First-principles data

a-InGaZnO$_4$ obtained at a quenching rate of 3 K ps⁻¹, Ga atom (bonded to 4 O; 3.32 Å from the defect) at interstitial H (charge +1; as a hydroxyl; nearest metals Zn at 2.3 Å, In at 2.7 Å, In at 2.7 Å, In at 2.8 Å and Zn at 3.0 Å) by LAK on r2SCAN geometries (remark: such values missed their lab check; a learned potential made the glass) => ⁷¹Ga C_Q 21.9 MHz